DFT results

Crystal	Space group	Case	Method	Result
tetragonal Cr1 W8	I4/mmm	-	DFT (r2SCAN)	G 156 GPa; Young's modulus E 401 GPa
cubic Ga1 Mg4 Pd1	F-43m	(311) face	DFT (r2SCAN)	surface formation energy 0.98 J/m²